First-principles data

RPBE//rev-vdW-DF2 predicts that decomposition of adsorbed CH2NH to adsorbed CH2 and adsorbed NH on the Mo(321) surface (remark: not checked against measurements) has a surface reaction energy ΔE, each adsorbate in its own cell of -0.75 eV.